DFT results

When the band of the antisymmetric C-H stretch of CH3 bonded to O (6 modes per cell) at the reacting site before the step O-H* + O-Hf(OMe)3* → (O)2Hf(OMe)2* + MeOH (earlier: Hf(OMe)4 monomer binds at O-H and loses OMe as MeOH) on amorphous SiO2 with 4.1 OH/nm² (1.5 nm² surface cell) is calculated with rev-vdW-DF2 (remark: one small patch, and a learned potential made the glass), the d_avg of the bonds involved in the stretching mode is 1.104 Å.

We ran rev-vdW-DF2 on the band of the antisymmetric Hf-O stretch of O bonded to two Hf (mixed with the bend of OH bonded to two Hf; one mode per cell) at the reacting site after the step O-H* + HfCl4 → O-HfCl3* + HCl on amorphous HfO2 with 6.7 OH/nm² (1.2 nm² surface cell) (remark: one small patch, and a learned potential made the glass; the product may have lower forms) and found that its d_avg of the bonds involved in the stretching mode is 1.916 Å.